DFT results

[HISS] interstitial O near the interfaces of Hf0.5Zr0.5O2 on an interfacial SiO2 layer on Si(001), 6.5 Å into the Si from interface 1, the upper (001) face of Si against SiO2, bonded to 2 Si at charge 0, Fermi level at the VBM of Si, against O2 molecules (remark: one site in one model; not converged with the cell's size; not checked against measurements): formation energy for a defect charge of 0 = -3.01 eV
[HSE06] diamond cubic Si (space group Fd-3m), Al on Si's site next to a vacancy of Si, in its lowest form at each charge: change in defect formation energy at +1.5% volumetric strain under hydrostatic deformation, charge state +1, Fermi level at the VBM = 42 meV, change in defect formation energy at +1% strain under uniaxial stress along [110] for charge state +1, most favorable orientation, Fermi level at the VBM = 36 meV
[r²SCAN] HfZrO4 (space group Pc), N on O's site next to Ta on Hf's site, polar orthorhombic phase, Hf and Zr in alternate (001) planes, charge +2, at a 3-fold site of O, C1 symmetry, local vibrational mode: the only one (remark: its lab check passed, but had no case like this; may lie within the host's longitudinal optical band): harmonic ¹⁴N → ¹⁵N isotope shift for the defect N atom = -11.4 1/cm, ¹⁶O → ¹⁸O isotope shift of the harmonic frequency for an O atom 1.54 Å from the defect N atom = -13.6 1/cm
[PBEsol on HSE06 geometries] θ-Al2O3 (space group C2/m), V_Al-H_i complex, charge -1, spin 1/2, on the Al site with 4 O at a mean 1.77 Å, about Cs symmetry, nucleus: Al with 6 O at 1.87 to 1.97 Å, part of the defect, 3.56 Å from the atom with the most spin: ²⁷Al quadrupolar coupling constant = 5.97 MHz, integrated spin magnetization in the atom's Voronoi volume = -0.001 electrons